Calculated properties

Task: estimate the DFT-PBEsol result for Ga4N3Sb [P3m1, #156] (with the lattice vectors of Ga4N3As).
Answer: lowest zone-centre optic mode frequency (negative when imaginary) -42.97 cm-1

Q: What does PET-OMAD-S (machine-learned potential) give for Mg3S2Se4Sn3 [P-3m1, #164]?
A: The lowest zone-centre optic mode frequency (negative when imaginary) is 43.23 cm-1.

Task: estimate the r2SCAN+D3(BJ) result for GaInTe2 [P3m1, #156] ((0001)-plane biaxial strain: +1.2%).
Answer: lowest zone-centre optic mode frequency (negative when imaginary) 16.76 cm-1

Q: What does DFT-r2SCAN give for AlAsHNa [P6_3mc, #186] (uniaxially strained by -1% along [11-20])?
A: The lowest zone-centre optic mode frequency (negative when imaginary) is 59.74 cm-1, the orientationally averaged electronic relative permittivity εr,∞ is 5.727 and the polarization-averaged long-wavelength refractive index is 2.393.

Q: What does WC give for AuHRb2 [R-3m, #166]?
A: The lowest zone-centre optic mode frequency (negative when imaginary) is 60.68 cm-1.

Task: estimate the DFT-PBEsol result for delafossite AlCuO2 [R-3m, #166] (uniaxially strained by -1% along [0001]).
Answer: lowest zone-centre optic mode frequency (negative when imaginary) 150.9 cm-1, direction-averaged lattice contribution to the thermal conductivity at 300 K 60.59 W/m-K, κL perpendicular to c at 300 K 55.02 W/m-K, lattice thermal conductivity κL along c at 300 K 71.74 W/m-K and κl,avg (300 K, no isotope scattering) 61.49 W/m-K
In the lab, unstrained AlCuO2 (delafossite, R-3m) shows a thermal conductivity of 3.5 W/(m K) (298 K) and a thermal conductivity of 3.5 W/(m K) (298 K, bulk material).

Task: estimate the DFT-PBEsol result for monoclinic O4WZn (uniaxially strained by +2% along [010]).
Answer: lowest zone-centre optic mode frequency (negative when imaginary) 83.92 cm-1

Task: estimate the PET-OMAD-S (machine-learned potential) result for Ag2BaPb2 [I4/mmm, #139].
Answer: lowest zone-centre optic mode frequency (negative when imaginary) -32.09 cm-1